Calculated properties

1. CdZn3S4 [Amm2], -0.8% biaxial strain in the (001) plane: r2SCAN meta-GGA low-frequency dielectric constant 8.8
2. tetragonal RbKH2F4 [#97], at 2 GPa: r2SCAN+D3(BJ)-ATM low-frequency dielectric constant 5.7
3. MgTe [F-43m]: DFT-LDA low-frequency dielectric constant 7.8; vs observed: MgTe (β, wurtzite, P63mc): static permittivity = 6.1
4. monoclinic In3AlGeO8 [#8]: GGA-PBEsol low-frequency dielectric constant 13.3
5. BaSrZnO2Br2 [Cm]: GGA-PBEsol low-frequency dielectric constant 11.8
6. tetragonal Zn2CdMg2S5 [#119], (001)-plane biaxial strain: +3%: r2SCAN meta-GGA low-frequency dielectric constant 8.0
7. gamma-calcium orthosilicate: r2SCAN+D3(BJ)-ATM low-frequency dielectric constant 7.5
8. monoclinic Na2HOCl [#11]: r2SCAN meta-GGA low-frequency dielectric constant 6.2
9. monoclinic Al2Na2S3Te [#5]: r2SCAN meta-GGA low-frequency dielectric constant 7.6
10. monoclinic Tl5Cl2Br3 [#12]: r2SCAN meta-GGA low-frequency dielectric constant 18.2
11. tetragonal VZn2AcN4 [#121], +1% uniaxial strain parallel to [001]: r2SCAN meta-GGA low-frequency dielectric constant 21.5
12. rhombohedral Ag3Rb2FrAs2 [#166]: r2SCAN meta-GGA low-frequency dielectric constant 11.0
13. monoclinic VAgF6 [#12], +2% strain along [010], no Poisson relaxation: GGA-PBEsol (remark: doubtful) low-frequency dielectric constant 7.9
14. ScBiSbInO6 [R3], at 2 GPa: r2SCAN meta-GGA low-frequency dielectric constant 15.9
15. tetragonal Mg4Rb2KCsP4 [#107], (100)-plane biaxial strain: -1%: r2SCAN meta-GGA low-frequency dielectric constant 10.2
16. triclinic OsSi4As4 [#1], keeping the OsSi4P4 lattice: GGA-PBEsol low-frequency dielectric constant 19.5